According to PBEsol on r2SCAN+rVV10 geometries, a shorted capacitor of wurtzite AlN (0001) between CoAl(110) electrodes (8 cation planes thick, CsCl-type CoAl strained to fit the film, abrupt single-domain model, polarized from bottom to top, with one N vacancy in the outermost layer at the top interface, one per 42 Å², neutral cell) (remark: not checked against measurements; an energy is sensitive to spin; includes a slide or shear of the stack) has a vacancy formation energy E_f (N2 reference at 0 K, no correction) of 3.10 eV.
According to RPBE on r2SCAN+rVV10 geometries, a short-circuited Al(111)/wurtzite AlN(0001)/Al(111) capacitor (8 cation planes thick, fcc Al strained to fit the film, abrupt single-domain model, polarized from bottom to top, with one N vacancy in the layer of cation plane 4 from the bottom, one per 58 Å², neutral cell) (remark: not checked against measurements; an electrode reconstructed) has a vacancy formation energy E_f (N2 reference at 0 K, no correction) of 4.78 eV.
According to r2SCAN+rVV10, a short-circuited Pt(111)/wurtzite Al0.67Sc0.33N(0001)/Pt(111) capacitor (8 cation planes thick, ordered alloy with zigzag chains of the rarer cation, fcc Pt strained to fit the film, abrupt single-domain model, polarized from bottom to top, with one N vacancy in the outermost layer at the top interface, one per 55 Å², neutral cell) (remark: not checked against measurements) has a vacancy formation energy E_f (N2 reference at 0 K, no correction) of 2.13 eV, an electrons transferred from defect to bottom-electrode atoms (Bader) of 0.08 and a number of electrons donated by the defect to the top electrode's own atoms (Bader analysis) of 1.48.
According to r2SCAN+rVV10, FE Hf0.5Zr0.5O2(111) (Pca2_1) between (111)-oriented iridium plates with no voltage across them (6 cation planes thick, ordered alloy, fcc Ir strained to fit the film, abrupt single-domain model, polarization counted from cubic fluorite, polarized from bottom to top, with one O vacancy just under cation plane 6 from the bottom (by its place in the cubic fluorite), on a site that is fourfold in the bulk, one per 45 Å², neutral cell) (remark: not checked against measurements) has a vacancy formation energy E_f (O2 reference at 0 K, no correction) of 5.19 eV, an electrons transferred from defect to bottom-electrode atoms (Bader) of 0.14 and a number of electrons donated by the defect to the top electrode's own atoms (Bader analysis) of 0.54.
According to LDA on r2SCAN+rVV10 geometries, a wurtzite-type AlN(0001) layer contacted on both sides by grounded MoSi2(110) electrodes (8 cation planes thick, tetragonal MoSi2 strained to fit the film, abrupt single-domain model, polarized from bottom to top, with one N vacancy in the outermost layer at the top interface, one per 75 Å², neutral cell) (remark: not checked against measurements; an electrode reconstructed) has a vacancy formation energy E_f (N2 reference at 0 K, no correction) of 3.73 eV.
At the LDA on r2SCAN+rVV10 geometries level, a short-circuited Mo(110)/wurtzite Al0.67Sc0.33N(0001)/Mo(110) capacitor (8 cation planes thick, ordered alloy with zigzag chains of the rarer cation, bcc Mo strained to fit the film, abrupt single-domain model, polarized from bottom to top, with one N vacancy in the outermost layer at the bottom interface, one per 83 Å², neutral cell) (remark: not checked against measurements) shows a vacancy formation energy E_f (N2 reference at 0 K, no correction) of 2.64 eV.
At the LDA on r2SCAN+rVV10 geometries level, (001)-oriented polar orthorhombic Hf0.5Zr0.5O2 (space group Pca2_1) between short-circuited titanium-terminated TiN(111) electrodes (8 cation planes thick, ordered alloy, rock-salt TiN strained to fit the film, abrupt single-domain model, polarization counted from cubic fluorite, polarized from bottom to top, with one O vacancy between cation planes 2 and 3 from the bottom, on a site that is fourfold in the bulk, one per 79 Å², neutral cell) (remark: not checked against measurements; the film became distorted at an interface) shows a vacancy formation energy E_f (O2 reference at 0 K, no correction) of 6.59 eV.
At the PBEsol on r2SCAN+rVV10 geometries level, a shorted capacitor of wurtzite AlN (0001) between W(110) electrodes (8 cation planes thick, bcc W strained to fit the film, abrupt single-domain model, polarized from bottom to top, with one N vacancy in the layer of cation plane 2 from the bottom, one per 42 Å², neutral cell) (remark: not checked against measurements) shows a vacancy formation energy E_f (N2 reference at 0 K, no correction) of 4.68 eV.